DFT results

Mg3ZnO4 (space group Pm-3m)
functional: revPBE
remark: doubtful: it includes the strain energy of another functional's geometry
energy relative to the Cmmm structure: -1.71 meV/atom

Ta3Ge4Si2 (space group C222)
functional: PBEsol
volume: 15.3 Å³/atom

TiTaC2 (space group R3m, #160), (0001)-plane biaxial strain: +2%, cell clamped out of plane
functional: PET-MAD-S 1.6 (machine-learned potential)
energy relative to the unstrained cell: 14.54 meV/atom
mean in-plane stress, positive in tension: 8.147 GPa

hcp W
functional: PW91
calculated band gap: 0.00 eV
experiment: W (phase not stated): band gap = 0 eV (a metal, no gap)

FeOCl-type ZrNBr, (001)-plane biaxial strain: +1.6%, cell clamped out of plane
functional: PBE+D3(BJ)
remark: doubtful
hole mass (harmonic mean over directions): 0.643 m_e

CrB (space group Cmcm, #63), uniaxially strained by -2% along [010]
functional: WC
density of states within about 0.2 eV of the Fermi level: 0.670 states/eV per atom
mean Fermi velocity: 3.395 10⁵ m/s

PbSiC2 (space group P-4m2, #115), at the lattice parameters of SnSiC2
functional: GW (G0W0 from LDA)
calculated smallest direct gap: 1.967 eV

Mg2CdZnO4 (space group Pm, #6), shear strain of +1.12% between the [001] and [010] directions
functional: PET-MAD-S 1.6 (machine-learned potential)
energy relative to the unstrained cell: 0.175 meV/atom
shear stress: 0.378 GPa